Computed values

Formula & Space group & Functional & Result \\
\hline
Br8 Hg1 Tl6 & No. 148 & r²SCAN+rVV10 & Hg–Br nearest-neighbor distance 2.83 Å; Tl–Br nearest-neighbor distance 3.24 Å \\
Te4 V3 & No. 12 & DFT-r2SCAN & V–Te nearest-neighbor distance 2.74 Å \\
LiPr2(CN2)2F3 & C2/c & DFT-r2SCAN & C–N nearest-neighbor distance 1.22 Å; Li–F nearest-neighbor distance 1.97 Å; Pr–F nearest-neighbor distance 2.37 Å \\
pyrochlore Y₂Pt₂O₇ & - & DFT-r2SCAN & Pt–O nearest-neighbor distance 2.02 Å; Y–O nearest-neighbor distance 2.21 Å \\